Computed values

According to Stillinger-Weber (force field), orthorhombic ordered Cd0.25Hg0.75S0.25Te0.75 [No. 38] ((001) in-plane biaxial strain of +0.8%) has a lowest optical phonon at the zone centre (negative if imaginary) of 42.24 cm⁻¹.
At the PET-MAD-S 1.6 (machine-learned potential) level, cubic Zn7P [No. 225] shows a lowest optical phonon at the zone centre (negative if imaginary) of -53.77 cm⁻¹.
According to r²SCAN, orthorhombic Ni2W [No. 63] has a lowest optical phonon at the zone centre (negative if imaginary) of 125.6 cm⁻¹.
At the MACE-MPA-0+D3(BJ) (machine-learned potential) level, trigonal HgCd5Se4Te2 [No. 156] (+4.5% [11-20] uniaxial strain) shows a lowest optical phonon at the zone centre (negative if imaginary) of 14.96 cm⁻¹.